DFT results

formula  case  functional  remark  bond length Xe-Hf (to the surface) [Å]  height above the adsorbate-free surface's top heavy atom [Å]
bare monoclinic-phase HfO$_2$ ($\bar{1}$11) substrate  Xe atom (bonded to Hf of the surface) of reacted XeF2 (split into Xe (on Hf) and 2 × F (on Hf)), coverage 0.76 per nm²  r2SCAN+rVV10  other products may be lower  3.29  2.0